Computed values

| Crystal | Symmetry | Case | experimental value | Theory | Remark | Result |
|---|---|---|---|---|---|---|
| CsCl-type RuSi | - | - | a = 2.9 Å (α, CsCl type) | PBEsol | - | lattice constant a 2.915 Å |
| ScGe2SbTe5 | P3m1 | point defect As_Te (next to 3 Sc), 1 in every 20 substituted | - | rVV10 | - | lattice constant a 4.270 Å; lattice constant c 17.12 Å; mean distance from the doped site to its 3 nearest neighbours 2.689 Å; change in volume per atom -1.562 % |
| α-MnTe | - | - | a = 4.132, c = 6.712 Å (NiAs type), density = 6.062 g/cm³ (α, NiAs type, 298 K, X-ray unit cell volume) | PBE | not the ground state | lattice constant a 4.223 Å; lattice constant c 5.912 Å; density 6.639 g/cm³; mean distance to the nearest neighbour 2.851 Å; shortest distance between two atoms 2.851 Å |
| SnGeO4 | P-421m | - | - | PBE | - | lattice constant a 4.652 Å; lattice constant c 6.151 Å; density 6.371 g/cm³; mean distance to the nearest neighbour 1.946 Å; shortest distance between two atoms 1.923 Å |
| GaN | - | (0001) biaxial strain, ε∥ = -0.75% | unstrained GaN (hexagonal, P63mc): a = 3.189, c = 5.185 Å | PBEsol | - | lattice constant a 3.159 Å; lattice constant c 5.207 Å |
| InGaO3 | R-3 | - | - | PBEsol | - | lattice constant a 5.242 Å; lattice constant c 14.12 Å |
| Nb4CN2 | I4/mmm | - | - | PBE | - | lattice constant a 4.429 Å; lattice constant c 8.738 Å; density 7.976 g/cm³; mean distance to the nearest neighbour 2.155 Å; shortest distance between two atoms 2.116 Å |
| Mg2AgZn | Fm-3m | point defect Cu_Ag, 1 in every 8 substituted | - | PBE | - | lattice constant a 6.617 Å; mean distance from the doped site to its 8 nearest neighbours 2.808 Å; change in volume per atom -1.064 % |
| ordered Mg0.5Zn0.5O | Pmmm | point defect Li_Mg (site 1 of 2), 1 in every 12 substituted | - | PBEsol | - | lattice constant a 3.003 Å; lattice constant b 4.223 Å; lattice constant c 8.984 Å; mean distance from the doped site to its 6 nearest neighbours 2.159 Å; change in volume per atom -0.593 % |
| CrNiSe2 | P-3m1 | point defect N_Se, 1 in every 18 substituted | - | PBEsol | - | lattice constant a 3.580 Å; lattice constant c 5.505 Å; mean distance from the doped site to its 6 nearest neighbours 2.352 Å; change in volume per atom -1.571 % |
| CoNiSi4 | P4/nmm | - | - | PBEsol | - | lattice constant a 3.762 Å; lattice constant c 10.74 Å; density 5.026 g/cm³; mean distance to the nearest neighbour 2.292 Å; shortest distance between two atoms 2.275 Å |
| W5Mo2 | I4/mmm | - | - | PBE | - | lattice constant a 3.175 Å; lattice constant c 22.23 Å |
| NaSi2N3 | Cm | - | - | r2SCAN | - | lattice constant a 5.484 Å; lattice constant b 9.454 Å; lattice constant c 4.872 Å |
| HfTlAlBi2 | P-4m2 | point defect Ge_Bi, 1 in every 10 substituted | - | PBEsol | - | lattice constant a 4.141 Å; lattice constant c 8.847 Å; mean distance from the doped site to its 6 nearest neighbours 2.731 Å; change in volume per atom -1.999 % |
| ordered Hf0.5Ti0.5O2 | P2_1/c | - | Hf0.5Ti0.5O2 (Pbcn): density = 7.21 g/cm³ | PBE | - | lattice constant a 5.651 Å; lattice constant b 4.768 Å; lattice constant c 5.667 Å; density 6.887 g/cm³; mean distance to the nearest neighbour 1.986 Å; β of the conventional cell 113.5 ° |
| 1T-SnSe2 | - | - | a = 3.799 Å (CdI2 type (C6)) | PBE+D3(BJ) | - | lattice constant a 3.846 Å; lattice constant c 5.977 Å |
| rock salt PbS | - | - | a = 5.936 Å (galena) | PBE | - | lattice constant a 6.009 Å |
| delafossite CuInO2 | R-3m | point defect Cl_O, 1 in every 14 substituted | - | PBEsol | - | lattice constant a 3.339 Å; lattice constant c 17.60 Å; mean distance from the doped site to its nearest neighbour 2.024 Å; change in volume per atom 4.657 % |
| Hf2CuAl3 | R-3m | point defect Pb_Al, 1 in every 12 substituted | - | PBE | - | lattice constant a 5.322 Å; lattice constant c 12.52 Å; mean distance from the doped site to its 6 nearest neighbours 2.759 Å; change in volume per atom 2.568 % |
| NaBeAs | P6_3/mmc | point defect B_Be, 1 in every 8 substituted | - | r2SCAN | - | lattice constant a 3.770 Å; lattice constant c 8.961 Å; mean distance from the doped site to its 3 nearest neighbours 2.112 Å; change in volume per atom -1.378 % |
| Ti3VO8 | C2/m | - | - | PBEsol | - | lattice constant a 9.152 Å; lattice constant b 5.823 Å; lattice constant c 4.576 Å; density 4.393 g/cm³; mean distance to the nearest neighbour 1.921 Å; β of the conventional cell 90.28 ° |
| SnGe | R-3m | - | - | PBEsol | - | lattice constant a 4.321 Å; lattice constant c 21.18 Å; density 5.568 g/cm³; mean distance to the nearest neighbour 2.556 Å; shortest distance between two atoms other than H 2.465 Å |
| MgZn5O6 | P3m1 | point defect N_O (site 2 of 6), 1 in every 18 substituted | - | PBE | - | lattice constant a 3.283 Å; lattice constant c 15.88 Å; mean distance from the doped site to its 4 nearest neighbours 1.955 Å; change in volume per atom -0.100 % |
| BaPd2PAs | P4mm | point defect Sr_Ba, doped with 25% strontium | - | PBEsol | - | lattice constant a 4.259 Å; mean distance from the doped site to its 16 nearest neighbours 3.426 Å |